DFT results

r2SCAN gives C_Si at the Σ11 (113)[1-10] symmetric tilt grain boundary in CaF2-type CoSi2 (one solute atom per 0.94 nm²) (remark: not checked against measurements) an energy of the solute at its most stable segregation site minus that on a substitutional site in bulk CoSi2 of -1.40 eV.